Calculated properties

r2SCAN+rVV10 run on single Cu adatom at a close-packed step on Cu(100) with Ru in every other edge site (remark: this method missed its lab check on metal adatoms; the added element's arrangement is assumed) finished: adsorption energy at the step's foot, from the free atom (negative if bound) = -3.921 eV
r2SCAN+rVV10 run on single Ru adatom at a square-microfaceted A step of Ru(0001) whose edge has Mg in every third site (remark: this method missed its lab check on metal adatoms; the adatom is metastable, as it's lower once it enters or rearranges the surface; the slab's magnetism may be an artefact; the added element's arrangement is assumed) finished: adsorption energy at the step's foot, from the free atom (negative if bound) = -6.386 eV
r2SCAN+rVV10 run on single Ag adatom at an A-type step on Ag(111) (remark: this method missed its lab check on metal adatoms) finished: adsorption energy at the step's foot, from the free atom (negative if bound) = -2.943 eV
r2SCAN+rVV10 run on single Rh adatom at a B-type step on Rh(111) with Sb in every other edge site (remark: this method missed its lab check on metal adatoms; the adatom is metastable, as it's lower once it enters or rearranges the surface; the slab's magnetism may be an artefact; the added element's arrangement is assumed) finished: adsorption energy at the step's foot, from the free atom (negative if bound) = -4.924 eV